DFT results

Pt [Fm-3m], He trapped at a vacancy, He next to 12 Pt / r²SCAN (remark: run without spin, though r2SCAN would give the crystal moments) / Bader charge on He -0.07 e / He Bader volume 5.2 Å^3
A-lanthanum sesquioxide, La vacancy defect complexed with an Al dopant on a La site, charge -3, C1 but nearly Cs symmetry, local vibrational mode: the 2nd highest of 4 / RPBE at r2SCAN's lattice (remark: its lab check passed, but had no case like this) / harmonic wavenumber 645 cm⁻¹